DFT results

| Formula | System | Method | Remark | Log10 of the rate of crossing the barrier in s⁻¹ (from the gas at 1 Torr, per free site, 400 °C) | Log10 of the rate constant of crossing the barrier in s⁻¹ (from the adsorbed state, 100 °C) | Log10 of the rate constant of crossing the barrier in s⁻¹ (from the adsorbed state, 200 °C) | Log10 of the rate constant of crossing the barrier in s⁻¹ (from the adsorbed state, 300 °C) | Log10 of the rate constant of crossing the barrier in s⁻¹ (from the adsorbed state, 400 °C) |
|---|---|---|---|---|---|---|---|---|
| OH-terminated α-cristobalite SiO2(101), 4.9 single SiOH/nm² | reaction O-H* + AlMe3 → O-AlMe2* + CH4 (first ligand exchange), surface supercell of 1.63 nm² | transition-state theory on r²SCAN+rVV10 | this method missed its lab check on barriers | 4.3 | 7.8 | 8.9 | 9.6 | 10.2 |